{"compound": "a-In–Ga–Zn–O with cation ratio In:Ga:Zn = 5:1:6", "system": "Zn atom (neighbours O at 2.00, 2.01, 2.09 and 2.21 Å; H at 1.71 Å; nearest metal Zn at 2.85 Å; 1.71 Å from the defect) at interstitial H (charge -1; as H on metal; nearest metals Zn at 1.7 Å, In at 1.9 Å, Zn at 2.2 Å, Zn at 3.3 Å and Zn at 3.3 Å)", "method": "r2SCAN", "remark": "not checked against measurements; a learned potential made the glass; usually not the lowest form at this charge; without the cell's charged background, about 0.2 eV higher per unit of positive charge; with the core hole its sign may differ", "initial-state Zn 1s binding energy relative to the average for zinc in the defect-free film [eV]": 0.33, "Zn 1s binding energy shift without final-state effects, relative to the same atom in the absence of the defect [eV]": -0.57}
{"compound": "amorphous Ga-Zn-O with Ga:Zn = 1:2", "system": "Zn atom (bonded to 4 O; 3.32 Å from the defect) at an O vacancy with one H 3.9 Å away (charge -1; as H on metal; the missing O was bonded to 4 Zn; the metals nearest to the vacant site are Zn at 1.6 Å, Zn at 1.8 Å, Zn at 1.9 Å, Zn at 2.1 Å and Zn at 2.9 Å)", "method": "r2SCAN", "remark": "not checked against measurements; a learned potential made the glass; it may ionize in a larger cell; metals trap two of the electrons, and in HSE06 such forms are almost never as stable as charge +1; without the cell's charged background, about 0.2 eV higher per unit of positive charge; with the core hole its sign may differ", "initial-state Zn 1s binding energy relative to the average for zinc in the defect-free film [eV]": 0.04, "Zn 1s binding energy shift without final-state effects, relative to the same atom in the absence of the defect [eV]": -0.13}
{"compound": "amorphous In-Zn-O with In:Zn = 1:3", "system": "Zn atom (bonded to 4 O; 3.39 Å from the defect) at an O vacancy (charge +2; the missing O was bonded to 2 In and 1 Zn; nearest metals In at 2.4 Å, In at 2.4 Å, Zn at 2.7 Å, Zn at 3.0 Å and Zn at 3.4 Å)", "method": "r2SCAN", "remark": "not checked against measurements; a learned potential made the glass; without the cell's charged background, about 0.2 eV higher per unit of positive charge; with the core hole its sign may differ", "initial-state Zn 1s binding energy relative to the average for zinc in the defect-free film [eV]": -0.13, "Zn 1s binding energy shift without final-state effects, relative to the same atom in the absence of the defect [eV]": -0.06}
{"compound": "amorphous Ga-Zn-O with Ga:Zn = 2:1", "system": "Zn atom (neighbours O at 1.93, 1.93, 2.05 and 2.25 Å; nearest metal Ga at 3.03 Å; 3.75 Å from the defect) at interstitial H (charge +1; as a hydroxyl; nearest metals Ga at 2.5 Å, Ga at 2.6 Å, Ga at 2.7 Å, Zn at 2.9 Å and Ga at 2.9 Å)", "method": "r2SCAN", "remark": "not checked against measurements; a learned potential made the glass; includes a lasting rearrangement of the glass; without the cell's charged background, about 0.2 eV higher per unit of positive charge; with the core hole its sign may differ", "initial-state Zn 1s binding energy relative to the average for zinc in the defect-free film [eV]": 0.29, "Zn 1s binding energy shift without final-state effects, relative to the same atom in the absence of the defect [eV]": 0.42}
{"compound": "a-In–Ga–Zn–O with cation ratio In:Ga:Zn = 2:1:3", "system": "Zn atom (bonded to 4 O; to 5 O without the defect; 3.58 Å from the defect) at interstitial H (charge +1; as a hydroxyl; nearest metals Zn at 2.4 Å, Ga at 2.4 Å, In at 2.4 Å, Zn at 2.6 Å and In at 2.7 Å)", "method": "r2SCAN", "remark": "not checked against measurements; a learned potential made the glass; includes a lasting rearrangement of the glass; without the cell's charged background, about 0.2 eV higher per unit of positive charge; with the core hole its sign may differ", "initial-state Zn 1s binding energy relative to the average for zinc in the defect-free film [eV]": 0.02, "Zn 1s binding energy shift without final-state effects, relative to the same atom in the absence of the defect [eV]": 0.30}
{"compound": "amorphous InGaZnO4", "system": "Zn atom (bonded to 5 O; 3.08 Å from the defect) at an O vacancy with one H 2.3 Å away (charge +1; as H on metal; the missing O was bonded to 1 In, 1 Ga and 2 Zn; the metals nearest to the vacant site are Ga at 2.0 Å, Zn at 2.2 Å, Zn at 2.4 Å, In at 3.0 Å and Ga at 3.1 Å)", "method": "r2SCAN", "remark": "not checked against measurements; a learned potential made the glass; without the cell's charged background, about 0.2 eV higher per unit of positive charge; with the core hole its sign may differ", "initial-state Zn 1s binding energy relative to the average for zinc in the defect-free film [eV]": 0.18, "Zn 1s binding energy shift without final-state effects, relative to the same atom in the absence of the defect [eV]": 0.02}
{"compound": "a-In–Ga–Zn–O with cation ratio In:Ga:Zn = 1:1:2", "system": "Zn atom (bonded to 4 O; 3.55 Å from the defect) at an O vacancy with one H 4.3 Å away (charge -1; as H on metal; the missing O was bonded to 2 In and 2 Zn; the metals nearest to the vacant site are In at 1.7 Å, Zn at 1.9 Å, Zn at 2.0 Å, Zn at 2.6 Å and Zn at 3.3 Å)", "method": "r2SCAN", "remark": "not checked against measurements; a learned potential made the glass; it may ionize in a larger cell; metals trap two of the electrons, and in HSE06 such forms are almost never as stable as charge +1; includes a lasting rearrangement of the glass; without the cell's charged background, about 0.2 eV higher per unit of positive charge; with the core hole its sign may differ", "initial-state Zn 1s binding energy relative to the average for zinc in the defect-free film [eV]": 0.18, "Zn 1s binding energy shift without final-state effects, relative to the same atom in the absence of the defect [eV]": 0.07}
{"compound": "a-In–Ga–Zn–O with cation ratio In:Ga:Zn = 5:1:3", "system": "Zn atom (bonded to 5 O; 3.90 Å from the defect) at an O vacancy (charge +2; the missing O was bonded to 2 In and 2 Zn; nearest metals Zn at 1.8 Å, Zn at 2.0 Å, In at 2.4 Å, In at 2.4 Å and Ga at 3.1 Å)", "method": "r2SCAN", "remark": "not checked against measurements; a learned potential made the glass; includes a lasting rearrangement of the glass; without the cell's charged background, about 0.2 eV higher per unit of positive charge; with the core hole its sign may differ", "initial-state Zn 1s binding energy relative to the average for zinc in the defect-free film [eV]": -0.13, "Zn 1s binding energy shift without final-state effects, relative to the same atom in the absence of the defect [eV]": -0.06}
{"compound": "a-In–Ga–Zn–O with cation ratio In:Ga:Zn = 1:3:6", "system": "Zn atom (bonded to 4 O; 3.83 Å from the defect) at an O vacancy holding one H (charge +1; as H on metal; the missing O was bonded to 2 Ga and 1 Zn; nearest metals Ga at 1.8 Å, Ga at 1.8 Å, Zn at 2.6 Å, Zn at 3.2 Å and Ga at 3.4 Å)", "method": "r2SCAN", "remark": "not checked against measurements; a learned potential made the glass; without the cell's charged background, about 0.2 eV higher per unit of positive charge; with the core hole its sign may differ", "initial-state Zn 1s binding energy relative to the average for zinc in the defect-free film [eV]": -0.29, "Zn 1s binding energy shift without final-state effects, relative to the same atom in the absence of the defect [eV]": 0.00}
{"compound": "amorphous Ga-Zn oxide (Ga:Zn = 1:1)", "system": "Zn atom (bonded to 4 O; 4.00 Å from the defect) at interstitial H (charge -1; as H on metal; nearest metals Ga at 1.6 Å, Zn at 2.1 Å, Ga at 2.9 Å, Zn at 3.0 Å and Zn at 3.3 Å)", "method": "r2SCAN", "remark": "not checked against measurements; a learned potential made the glass; usually not the lowest form at this charge; without the cell's charged background, about 0.2 eV higher per unit of positive charge; with the core hole its sign may differ", "initial-state Zn 1s binding energy relative to the average for zinc in the defect-free film [eV]": 0.15, "Zn 1s binding energy shift without final-state effects, relative to the same atom in the absence of the defect [eV]": 0.04}
{"compound": "amorphous In-Zn-O with In:Zn = 2:1", "system": "Zn atom (bonded to 4 O; 2.34 Å from the defect) at an O vacancy (charge +2; the missing O was bonded to 1 In and 3 Zn; nearest metals Zn at 1.9 Å, Zn at 2.3 Å, Zn at 2.4 Å, In at 2.5 Å and In at 3.3 Å)", "method": "r2SCAN", "remark": "not checked against measurements; a learned potential made the glass; without the cell's charged background, about 0.2 eV higher per unit of positive charge; with the core hole its sign may differ", "initial-state Zn 1s binding energy relative to the average for zinc in the defect-free film [eV]": 0.37, "Zn 1s binding energy shift without final-state effects, relative to the same atom in the absence of the defect [eV]": -0.04}
{"compound": "amorphous Ga-Zn-O with Ga:Zn = 5:1", "system": "Zn atom (bonded to 5 O; to 4 O without the defect; 2.67 Å from the defect) at interstitial H (charge -1; as a hydroxyl; nearest metals Ga at 2.3 Å, Ga at 2.5 Å, Ga at 2.6 Å, Zn at 2.7 Å and Ga at 2.9 Å)", "method": "r2SCAN", "remark": "not checked against measurements; a learned potential made the glass; metals trap two of the electrons; without the cell's charged background, about 0.2 eV higher per unit of positive charge; with the core hole its sign may differ", "initial-state Zn 1s binding energy relative to the average for zinc in the defect-free film [eV]": -0.50, "Zn 1s binding energy shift without final-state effects, relative to the same atom in the absence of the defect [eV]": -0.89}